First-principles data

Within B1WC, Al4P3Sb (Amm2) is found to have a calculated energy gap of 1.10 eV.